## ZrNb3N4 (space group Pm-3m, No. 221)
DFT (PBEsol) results
calculated band gap: 0.00 eV

## B27 TiSi
HSE06 hybrid DFT results
calculated band gap: 0.00 eV
measured: band gap 0 eV (metallic, no gap)